{"formula": "amorphous InGaZnO4 cooled from the melt at 270 K/ps", "case": "O atom (bonded to 1 In, 2 Ga and 1 Zn at 1.89 to 2.24 Å), undefected host, quenched structure no. 2", "xc": "HSE06 on r²SCAN geometries", "remark": "such values missed their lab check; a learned potential made the glass", "nuclear quadrupole coupling constant C_Q of ¹⁷O [MHz]": 1.74}
{"formula": "bromellite (BeO)", "case": "directionally averaged", "xc": "HSE06 (partly with r²SCAN force constants) + Boltzmann transport (3- and 4-phonon and isotope scattering)", "remark": "not checked against measurements", "κph at 300 K for a 20 nm phonon-boundary scattering length [W m-1 K-1]": 56.8, "κph at 300 K for a 100 nm phonon-boundary scattering length [W m-1 K-1]": 162, "κph at 300 K for a 1000 nm phonon-boundary scattering length [W m-1 K-1]": 313}
{"formula": "clean ruthenium (0001) surface", "case": "reaction Hf(OtBu)4 → C16H35HfO4* + H* (by C-H scission; Hf(OtBu)4 = tetrakis(tert-butoxo)hafnium) at a full inhibitor layer of ethanol (bound by EtOH → C2H5O* + ½ H2; 5.7 per nm²), 1.57 nm² of surface per supercell", "xc": "r²SCAN+rVV10", "remark": "not checked against measurements; the inhibitors move aside, over an unknown barrier", "TS energy relative to separated reactants [eV]": 0.97, "transition-state energy relative to the adsorbed state [eV]": 1.84, "change in transition-state energy due to the inhibitor (inhibited − uninhibited, most favorable site on each) [eV]": 3.28, "ΔE_rxn (separated reactants → adsorbed products) [eV]": 0.65}
{"formula": "gaseous GeEt2Cl2⁻", "case": "doublet, anion of: dichlorodiethylgermane", "xc": "ωB97X-D3(BJ)", "Ge–C interatomic distance (central atom to ligand) [angstrom]": 1.976, "Ge–Cl interatomic distance (central atom to ligand) [angstrom]": 2.433, "C–Ge–C interatomic angle [degrees]": 108, "C–Ge–Cl angle [degrees]": 96, "Cl–Ge–Cl interatomic angle [degrees]": 159}
{"formula": "amorphous SiO2 with 4.1 OH/nm²", "case": "bis(acetylacetonato)dicarbonylruthenium adsorbed, 1.45 nm² of surface per supercell", "xc": "rev-vdW-DF2//r²SCAN+rVV10", "remark": "not checked against measurements; one patch of a glass that a learned potential made; the slab has a lower form", "energy change on adsorption of the intact molecule (negative if bound) [eV]": -1.21}
{"formula": "NiSi", "sg": "Pnma", "case": "H_{i} diffusion, tunneling neglected, along the fastest direction [010]", "xc": "r²SCAN+rVV10 + harmonic transition-state theory on rescaled r²SCAN geometries and vibrations", "remark": "not checked against measurements", "base-10 logarithm of the diffusivity D (m²/s) at 100 °C": -10.6, "base-10 logarithm of the diffusivity D (m²/s) at 400 °C": -8.5, "base-10 logarithm of the diffusivity D (m²/s) at 800 °C": -7.6, "diffusion Ea (local Arrhenius slope, 400 °C) [eV]": 0.34, "log10 of the diffusion pre-exponential factor D0 (m²/s) at 400 °C": -6.0}
{"formula": "dissociative attachment of a free electron to SeOCl2 (gas phase, products SeCl2⁻ and O)", "xc": "ωB97M-V//ωB97X-D3(BJ)", "remark": "not checked against measurements", "thermochemical reaction threshold ΔE(0 K) [eV]": 1.14}
{"formula": "EtOH adsorbed on bare Si0.5Ge0.5(100), with buckled dimers (p(2×2))", "case": "coverage 0.82 per nm², intact", "xc": "r²SCAN+rVV10", "remark": "one random arrangement of the alloy", "shortest O(adsorbate)-Si(surface) bond length [angstrom]": 1.90, "largest C-O bond length change upon adsorption [angstrom]": 0.057, "largest O-H bond length change upon adsorption [angstrom]": 0.016}
{"formula": "substitutional Si on the Hf site with a paired O vacancy at the 180° domain boundary on the (010) plane in polar Pca2₁ Hf0.5Zr0.5O2", "case": "cations ordered in alternating (001) layers, Pbca-type wall reversing the tetragonal pattern but keeping polar-layer registry, q = 0 complex involving a 3-coordinate O site, at (0, 0, 0) and (0.25, -0.25, 0.25) in the paraelectric parent cell, one per 53 Å² of wall, switching path with O going through the cation plane", "xc": "HSE06 on r²SCAN+rVV10 geometries", "remark": "not checked against measurements", "barrier to domain-wall motion in the defect-free reference, same wall area [eV]": 0.849}
{"formula": "a-SiCN:H with 21 at.% H (modeled as Si46N32C26H28)", "case": "reaction Si-N + H2O → Si-OH + H-N of one molecule with one Si-N bond, a single typical 1.79 Å bond between the attacked Si (bound to 4 N) and the leaving N (bound to 3 Si, angles to the bond 115° and 124°)", "xc": "rev-vdW-DF2 on r²SCAN+rVV10 geometries", "remark": "barely checked against measurements; the glass is a bond-switching model; this glass's gap and easiest reactions may be those of defects; probably about 0.2 eV too low, to judge by coupled cluster on molecules", "barrier height ΔE‡ relative to the infinitely separated molecule and glass [eV]": 1.80}
{"formula": "BaCd2", "sg": "Imma", "case": "r2SCAN structure, axes a < b < c", "xc": "HSE06 + Boltzmann transport with a constant relaxation time", "remark": "the same calculation in r2SCAN missed its lab check on Hall coefficients for a constant mean free path; the mean Hall coefficient's sign depends on the scattering that is assumed", "ordinary low-field Hall coefficient RH for B ∥ a at 295 K (negative for electrons) [×10⁻¹⁰ m³/C]": -3.62, "initial slope dρ_H/dB of the ordinary Hall resistivity for B ∥ b at 295 K (negative if electron-like) [×10⁻¹⁰ m³/C]": 13.8, "ordinary weak-field Hall coefficient at 295 K with the field along the c axis (negative for electron-like carriers) [×10⁻¹⁰ m³/C]": 2.12, "directional mean of the ordinary Hall coefficient for ωcτ ≪ 1 at 295 K (RH < 0 for electrons) [×10⁻¹⁰ m³/C]": 4.08}
{"formula": "the aqueous oxidation of the Ge-Si bond of GeH(GeH3)2-SiH3 (a cluster model of SiGe) by HO2⁻", "case": "3 further explicit waters, etchant at 1 mol/L, multistep oxidation", "xc": "ωB97M-V/C-PCM//B3LYP-D4", "remark": "this method missed its lab check", "free energy of the pre-reaction complex with respect to the isolated reactants at 25 °C [kJ mol⁻¹]": 30.5, "first transition-state free energy referenced to the reactants at infinite separation (silicon–oxygen bond formation, 25 °C) [kJ mol⁻¹]": 29.9, "free energy at 25 °C of the 1st intermediate, before bond scission, taking the separated reactants as zero [kJ mol⁻¹]": 16.1, "G(INT2) − G(separated reactants) at 25 °C (bond cleaved, no new bond in its place) [kJ mol⁻¹]": -5.4, "Gibbs energy of the third transition state relative to the separated reactants (Ge-O forms and O-O breaks, 25 °C) [kJ/mol]": 31.3, "G_rel of the product complex (25 °C, reference: infinitely separated reactants) [kJ mol⁻¹]": -406.1}